First-principles data

crystal & symmetry & functional & result & expt. \\
\hline
mercury(II) phosphide (Hg3P2) & P42/nmc & PBEsol & density 9.166 g/cm³; average distance from each atom to its closest neighbor 2.501 angstrom; lattice parameter a 8.924 angstrom; c-axis lattice parameter 12.08 angstrom; avg. 1NN shell distance (Hg site) 2.631 angstrom & - \\
rh-indium oxide & - & PBEsol & density 7.209 g/cm³; average distance from each atom to its closest neighbor 2.133 angstrom; lattice parameter a 5.518 angstrom; c-axis lattice parameter 14.55 angstrom; average In-site bond length (6 nearest neighbors) 2.197 angstrom & density 7.3115 g/cm³ (α, corundum), a = 5.487, c = 14.51 Å (α, corundum) \\
FeRhPdGa & F-43m & r2SCAN & density 10.09 g/cm³; average distance from each atom to its closest neighbor 2.616 angstrom; lattice parameter a 6.042 angstrom; average Fe-site bond length (8 nearest neighbors) 2.616 angstrom & - \\
Pb6Zn4Se2TeS7 & Pm & r2SCAN & density 6.462 g/cm³; average distance from each atom to its closest neighbor 2.568 angstrom; lattice parameter a 6.989 angstrom; b-axis lattice constant 4.052 angstrom; c-axis lattice parameter 18.42 angstrom; conventional unit cell angle β 97.08 ° & - \\
NbHfPt2Se8 & C2/m & r2SCAN+rVV10 & density 7.869 g/cm³; average distance from each atom to its closest neighbor 2.566 angstrom; lattice parameter a 24.31 angstrom; b-axis lattice constant 3.659 angstrom; c-axis lattice parameter 6.356 angstrom; conventional unit cell angle β 105.1 ° & - \\
NiRu7 & Fm-3m & r2SCAN & density 11.98 g/cm³; average distance from each atom to its closest neighbor 2.658 angstrom; lattice parameter a 7.517 angstrom; average Ni-site bond length (12 nearest neighbors) 2.658 angstrom & - \\
Mg3HfTi2Cu6 & Cmmm & r2SCAN & density 6.582 g/cm³; average distance from each atom to its closest neighbor 2.656 angstrom; lattice parameter a 4.367 angstrom; b-axis lattice constant 13.11 angstrom; c-axis lattice parameter 6.419 angstrom; avg. 1NN shell distance (Cu site) 2.865 angstrom & - \\
Ba2RuCoO6 & Fm-3m & PBEsol & density 7.084 g/cm³; average distance from each atom to its closest neighbor 2.126 angstrom; lattice parameter a 7.924 angstrom; average Ba-site bond length (12 nearest neighbors) 2.802 angstrom & - \\
Ti2ZrO6 & P-3m1 & PBEsol & density 5.375 g/cm³; average distance from each atom to its closest neighbor 2.044 angstrom; lattice parameter a 3.486 angstrom; c-axis lattice parameter 8.304 angstrom; average Ti-site bond length (8 nearest neighbors) 2.088 angstrom & Ti2ZrO6 (srilankite, Pbcn): density 4.77 g/cm³ \\
Ti3O & R32 & PBEsol & density 5.000 g/cm³; average distance from each atom to its closest neighbor 2.052 angstrom; lattice parameter a 5.082 angstrom; c-axis lattice parameter 28.44 angstrom; average Ti-site bond length (2 nearest neighbors) 2.053 angstrom & - \\
Al8P7As & Fmm2 & r2SCAN & density 2.537 g/cm³; average distance from each atom to its closest neighbor 2.372 angstrom; lattice parameter a 7.774 angstrom; b-axis lattice constant 15.55 angstrom; c-axis lattice parameter 10.99 angstrom; average Al-site bond length (4 nearest neighbors) 2.380 angstrom & - \\
Ti3FeTe6 & R-3 & r2SCAN & density 6.777 g/cm³; average distance from each atom to its closest neighbor 2.671 angstrom; lattice parameter a 6.598 angstrom; c-axis lattice parameter 18.82 angstrom; average Fe-site bond length (6 nearest neighbors) 2.629 angstrom & - \\
NiCu4Ag2In2 & C2/m & r2SCAN & density 9.515 g/cm³; average distance from each atom to its closest neighbor 2.574 angstrom; lattice parameter a 9.554 angstrom; b-axis lattice constant 3.233 angstrom; c-axis lattice parameter 9.070 angstrom; conventional unit cell angle β 109.1 ° & - \\
Ca8Sn3GeP8 & P1 & PBEsol & density 3.330 g/cm³; average distance from each atom to its closest neighbor 2.634 angstrom; lattice parameter a 6.948 angstrom; b-axis lattice constant 8.230 angstrom; c-axis lattice parameter 9.295 angstrom; avg. 1NN shell distance (Ca site) 3.190 angstrom & - \\
ScAs & P63/mmc & r2SCAN & density 4.695 g/cm³; average distance from each atom to its closest neighbor 2.769 angstrom; lattice parameter a 3.852 angstrom; c-axis lattice parameter 6.599 angstrom; average As-site bond length (6 nearest neighbors) 2.769 angstrom & - \\
NdSCl & P4/nmm & PBEsol & density 5.457 g/cm³; average distance from each atom to its closest neighbor 2.797 angstrom; lattice parameter a 4.175 angstrom; c-axis lattice parameter 7.394 angstrom; average Cl-site bond length (12 nearest neighbors) 3.069 angstrom & - \\
Au2AlAsSe4 & I-4 & HSE06 & density 6.526 g/cm³; average distance from each atom to its closest neighbor 2.487 angstrom; lattice parameter a 5.967 angstrom; c-axis lattice parameter 11.60 angstrom; average Al-site bond length (4 nearest neighbors) 2.411 angstrom & - \\
Sr2NiPtO6 & P-3m1 & PBEsol & density 6.755 g/cm³; average distance from each atom to its closest neighbor 2.049 angstrom; lattice parameter a 5.380 angstrom; c-axis lattice parameter 5.149 angstrom; avg. 1NN shell distance (Sr site) 2.931 angstrom & - \\
CsZn4Bi2As & P4/mmm & PBEsol & density 6.954 g/cm³; average distance from each atom to its closest neighbor 2.831 angstrom; lattice parameter a 4.441 angstrom; c-axis lattice parameter 10.74 angstrom; average Bi-site bond length (4 nearest neighbors) 2.746 angstrom & - \\
NbPt3S8 & C2/m & r2SCAN+rVV10 & density 6.648 g/cm³; average distance from each atom to its closest neighbor 2.406 angstrom; lattice parameter a 22.55 angstrom; b-axis lattice constant 3.527 angstrom; c-axis lattice parameter 6.094 angstrom; conventional unit cell angle β 105.5 ° & - \\
La4RhAu2In & R-3m & r2SCAN & density 9.086 g/cm³; average distance from each atom to its closest neighbor 3.083 angstrom; lattice parameter a 5.360 angstrom; c-axis lattice parameter 25.73 angstrom; average Au-site bond length (14 nearest neighbors) 3.507 angstrom & - \\
Ta5C3P2 & R-3m & r2SCAN & density 12.91 g/cm³; average distance from each atom to its closest neighbor 2.289 angstrom; lattice parameter a 3.233 angstrom; c-axis lattice parameter 42.76 angstrom; avg. 1NN shell distance (Ta site) 2.231 angstrom & - \\
Ta2NbSe4 & Pm & r2SCAN & density 8.360 g/cm³; average distance from each atom to its closest neighbor 2.605 angstrom; lattice parameter a 10.12 angstrom; b-axis lattice constant 3.449 angstrom; c-axis lattice parameter 10.13 angstrom; conventional unit cell angle β 119.9 ° & - \\
C14H12N2Se4 & P-1 & r2SCAN+D3(BJ) & density 2.496 g/cm³; average distance from each atom to its closest neighbor 1.214 angstrom; lattice parameter a 3.176 angstrom; b-axis lattice constant 9.329 angstrom; c-axis lattice parameter 12.60 angstrom; avg. 1NN shell distance (Se site) 1.871 angstrom & - \\